formula	symmetry	lab value	functional	result
AlBP2	P-4m2	-	PBEsol	polycrystalline shear modulus in the Voigt-Reuss-Hill approximation 74.96 GPa; Hill-averaged Young's modulus 184.9 GPa; elastic constant C11 224.3 GPa; elastic constant C12 32.18 GPa; elastic constant C13 74.12 GPa
zinc-blende hafnium monocarbide	-	HfC (B1 NaCl, Fm-3m): shear modulus = 193 GPa; HfC (Fm-3m): Young's modulus = 464 GPa	PBEsol	polycrystalline shear modulus in the Voigt-Reuss-Hill approximation 22.93 GPa; Hill-averaged Young's modulus 65.73 GPa; elastic constant C11 170.1 GPa; elastic constant C12 160.6 GPa; elastic constant C44 55.65 GPa
Rb3KBr4	Pm-3m	-	PBEsol	polycrystalline shear modulus in the Voigt-Reuss-Hill approximation 7.16 GPa; Hill-averaged Young's modulus 18.41 GPa; highest zone-center phonon frequency of the computed cell 97.17 cm^-1; ΔE_mix vs. Fm-3m KBr and Fm-3m RbBr 4.903 meV atom⁻¹; ν (Hill average) 0.285; isotropic aggregate VP 2.700 km/s
TiSiC2	P-4m2	-	PET-MAD-S 1.6 (machine-learned potential)	polycrystalline shear modulus in the Voigt-Reuss-Hill approximation 81.91 GPa; Hill-averaged Young's modulus 214.8 GPa; elastic constant C11 359.5 GPa; elastic constant C12 71.16 GPa; elastic constant C13 142.1 GPa; elastic constant C33 276.3 GPa